ordered ZnS<sub>0.75</sub>Te<sub>0.25</sub> in Cm, No. 8
functional: PBE0
theoretical band gap: 2.60 eV

zinc-blende gallium bismuthide
functional: GGA-PBEsol
remark: without LO-TO splitting
top optical phonon: 182 cm⁻¹